First-principles data

An As dopant on a Ge site in orthorhombic copper germanate (1 in 8) was studied in rVV10 (remark: not the ground state), where its calculated highest occupied to lowest unoccupied eigenvalue gap equals 0.000 eV. GaNi5Se2 (I4/mmm, No. 139) was studied in r2SCAN+rVV10, where its unit cell dimension a equals 3.549 Å, its cell length c equals 18.30 Å, its mass per unit volume equals 7.508 g cm⁻³, its mean distance to the closest neighbouring atom equals 2.353 Å and its mean layer spacing equals 9.151 Å.